First-principles data

| crystal | case | theory | remark | Fermi-referenced Ta 4f binding energy of the solid minus the vacuum-referenced value for TaF5 gas [eV] | Ta 4f core-level shift relative to the mean binding energy inside the electrode [eV] | ΔEB(Ta 4f, initial state) relative to the electrode interior mean [eV] | Ta 4f ΔBE (screening contribution, vs. electrode-interior average) [eV] |
|---|---|---|---|---|---|---|---|
| monoclinic HfO2(001) between TaN(001) electrodes | Ta atom (bonded to 5 N at 2.17 to 2.50 Å and 1 O at 2.27 Å; in the electrode's outer plane) in a stack | PBEsol ΔSCF on r2SCAN geometries | atoms' shifts narrowly missed their lab check; one small model of the interface; the stack has a lower, rebuilt form | -11.35 | 0.15 | 0.19 | -0.04 |